DFT results

atomic H adsorbed on Mo(110) precovered with 15.2 O per nm², 1.12 nm² cell / rev-vdW-DF2 (remark: this method missed its lab check on clean surfaces; the surface itself rearranges) / energy of formation from H₂(g): 0.18 eV / change in adsorption energy relative to the clean surface (positive = weaker binding): 0.89 eV
c-C(CH₂CH₃)CH(O)CHCHCHCH/Ru(101̄1) / optB88-vdW//rev-vdW-DF2 (remark: the same calculation in rev-vdW-DF2 missed its lab check) / reaction energy to form it from the gases CH₄, H₂O and H₂: 5.31 eV
MeCp adsorbed on Rh(211) / rev-vdW-DF2 (remark: this method missed its lab check) / energy of formation from CH₄(g) and H₂(g): 3.87 eV
interstitial O₂ molecule in InGaZnO₄ (amorphous, low density, 4.75 g/cm³), vs. gas-phase O₂, Fermi level set to the CB edge, site by a void, relaxed structure for q = 0: triplet O₂, zero metal coordination on each O / r2SCAN (remark: a learned potential made the glass; not checked against measurements, and a related check on crystals missed; without dispersion; one site in one model) / formation energy in charge state 0: -0.17 eV